Computed values

rev-vdW-DF2 predicts that the band of the Si-H stretch of SiH3 bonded to Si (3 modes per cell) at the reacting site after the step SiH4(g) → SiH3* + H* (at two bonded surface atoms (bare Si and bare Si)) on otherwise H-covered Si(110) (1.3 nm² cell) (remark: the product may have lower forms) has an intensity-weighted band centre (harmonic) of 2150 cm⁻¹.
r2SCAN+rVV10 gives the band of the Mo-N stretch of N bonded to C and Mo (mixed with the rock of CH3 bonded to C; C-N stretch of N bonded to C and Mo; one mode per cell) at the reacting site after the step O-H* + Mo(NtBu)2(NMe2)2 → O-Mo(NtBu)2(NMe2)* + HNMe2 on hydroxylated α-cristobalite SiO2(101) (single silanols, 4.9 OH/nm²) (slab model with a cell area of 1.6 nm²) (remark: such values missed their lab check in r2SCAN+rVV10; the product may have lower forms) a harmonic vibrational wavenumber ν̃ of 1118 cm⁻¹.